## Zn<sub>8</sub>Ca<sub>3</sub>Sr (space group Cm), neutral nitrogen at an interstitial site (N<sub>i</sub>), 36-atom cell
BEEF-vdW results
electronic density of states near the Fermi level (within about 0.4 eV): 0.506 states/eV per atom

## Sn<sub>3</sub>In<sub>5</sub>Pt<sub>4</sub>Rh<sub>2</sub> (space group Pm)
HISS results
electronic density of states near the Fermi level (within about 0.4 eV): 0.323 states/eV per atom

## Ga<sub>5</sub>AlAg<sub>12</sub> (space group P-62m)
r2SCAN+rVV10 results
electronic density of states near the Fermi level (within about 0.4 eV): 0.294 states/eV per atom
alloy formation enthalpy from the P-62m parent compounds Ag<sub>2</sub>Al and Ag<sub>2</sub>Ga: -0.131 meV/atom

## Sn<sub>3</sub>PdSr (space group I4mm), barium incorporated on the strontium sublattice (Ba<sub>Sr</sub>), 1 in 5
BEEF-vdW results
electronic density of states near the Fermi level (within about 0.4 eV): 0.336 states/eV per atom

## InNi<sub>4</sub>Y (space group F-43m), neutral indium monovacancy (V<sub>In</sub>), 24-atom cell
optB86b-vdW results
electronic density of states near the Fermi level (within about 0.4 eV): 0.840 states/eV per atom

## Ca3Cu2O4Cl2 (space group I4/mmm)
LDA results
electronic density of states near the Fermi level (within about 0.4 eV): 0.147 states/eV per atom

## Rh<sub>5</sub>V<sub>3</sub> (space group Amm2), neutral rhodium monovacancy (v<sub>Rh</sub>) (site 1 of 3), 32-atom cell
HSE06 results
electronic density of states near the Fermi level (within about 0.4 eV): 0.499 states/eV per atom
DOS spin polarization near E<sub>F</sub>: 13.51 %
total spin moment per cell: 16.12 μB
largest single-site spin moment (m<sub>max</sub>): 1.989 μB

## Ag4Cu5 (space group P3m1)
vdW-DF-cx results
electronic density of states near the Fermi level (within about 0.4 eV): 0.285 states/eV per atom

## Al<sub>2</sub>ZnPd<sub>4</sub>La (space group R-3m), neutral zinc on the aluminum site (Zn<sub>Al</sub>), 32-atom cell
vdW-DF-C09 results
electronic density of states near the Fermi level (within about 0.4 eV): 0.474 states/eV per atom

## L12 Pd<sub>3</sub>Fe, vanadium incorporated on the iron sublattice, 1 in 8
r2SCAN+rVV10 results
electronic density of states near the Fermi level (within about 0.4 eV): 0.710 states/eV per atom
DOS spin polarization near E<sub>F</sub>: -27.63 %
largest single-site spin moment (m<sub>max</sub>): 3.629 μB

## Sc<sub>3</sub>S<sub>4</sub> (space group I4/mmm)
WC results
electronic density of states near the Fermi level (within about 0.4 eV): 0.304 states/eV per atom

## Hf<sub>4</sub>Cu<sub>4</sub>Ge<sub>2</sub>Si<sub>2</sub>Bi<sub>3</sub>Sb (space group Fmm2)
LDA+SOC results
electronic density of states near the Fermi level (within about 0.4 eV): 0.274 states/eV per atom